* Zn3CdTe4 (Cm, monoclinic), -1.5% biaxial strain in the (001) plane: WC average volume per atom 29.7 A^3/atom
* Al2Ni9Ge (P4/mmm, tetragonal), +0.75% biaxial strain in the (100) plane: DFT-PBEsol average volume per atom 11.0 A^3/atom